(100) LaIrSi3 surface (I4mm), 8.5 Å thick film by DFT-r2SCAN → work function 4.09 eV
Ge2PBr, Se incorporated on the Br sublattice in a sheet, 1 out of 8 by DFT-PBEsol (remark: doubtful) → work function 5.52 eV
B20 CoSi (P213), (001) surface, 13.2 Å film by DFT-PBE → work function 4.53 eV [observed: CoSi (P213): work function = 4.87 eV (polycrystal)]
VS2 (P-3m1), two-dimensional crystal, 4-layer-thick film by DFT-PBE → work function 5.51 eV
TiSnSe4 (P2/m), two-dimensional crystal, thickness 1 layer by DFT (LDA) → work function 5.71 eV
KSnAs (P63mc), (10-10) surface, 14.2 Å film by DFT-HSE06 (remark: doubtful) → work function 3.43 eV
(100) MoGeSi surface (I4mm), 8.1 Å thick film by DFT-PBEsol → work function 4.80 eV
SrSi2, (001) film, about 8 Å thick by DFT-HSE06 → work function 3.73 eV
Y2Al3As2, (001) slab, slab thickness of about 14 Å, surface indexed in the ordered cell by DFT-PBEsol → work function 3.68 eV
(0001) hcp Y surface, 8.4 Å thick film by DFT (LDA) → work function 3.62 eV [observed: Y (hcp, P63/mmc): work function = 3.1 eV (polycrystal)]
(10-10) HfTa2C3 surface (P-3m1), 11.1 Å thick film by DFT-r2SCAN → work function 4.52 eV
(001) Ir2Co3 surface (Immm), 19.4 Å thick film by DFT-PBE → work function 4.87 eV
(100) MnP-type PtSi surface, 11.3 Å thick film by RPBE → work function 4.78 eV [observed: PtSi (Pnma): work function = 4.97 eV]
(11-20) Y2ClF surface (R3m), 3.7 Å thick film by DFT-PBE → work function 3.09 eV
(010) PtPdTe4 surface (P21/c), 9.9 Å thick film by LAK → work function 4.41 eV
(101) Ni2TlS2 surface (I4/mmm), 7.1 Å thick film by DFT-PBEsol → work function 4.84 eV
WMo (Cmmm), (010) surface, 13.5 Å film by DFT-PBE → work function 4.63 eV
Ni2AuSn, (110) slab, ~9 Å thick, outermost Sn replaced by Bi by DFT-PBEsol → work function 4.48 eV
(001) TaSi2 surface (I4/mmm), 16.3 Å thick film by DFT-PBE → work function 4.22 eV [observed: TaSi2 (P6222): work function = 4.71 eV (298 K)]
AuCuSn2, (10-10) slab, thickness: approx. 7 Å by revPBE → work function 4.06 eV
(001) Ni3In2Bi2 surface (C2/m), 5.1 Å thick film by DFT-r2SCAN → work function 4.18 eV
HfNbC2 (P4/mmm), (110) surface, 9.1 Å film by DFT (LDA) → work function 3.90 eV
(110) L10 PdNi surface (P4/mmm), 5.6 Å thick film by DFT-r2SCAN → work function 4.84 eV
ZrSeS2, Ta incorporated on the Zr sublattice (next to 4 S and 4 Se) in a sheet, 1 out of 8 by WC (remark: doubtful) → work function 4.97 eV